Computed values

r2SCAN+rVV10 gives a shorted capacitor of wurtzite Al0.67Sc0.33N (0001) between Ru(0001) electrodes (8 cation planes thick, ordered alloy with zigzag chains of the rarer cation, hcp Ru strained to fit the film, abrupt single-domain model, with 1/3 N removed for each outermost cation at its top interface, polarized toward the top interface) (remark: not checked against measurements; includes any change in the interface's reconstruction) an energy change from the stoichiometric interface (relative to N2 at 0 K, uncorrected) of 2.97 eV per N removed.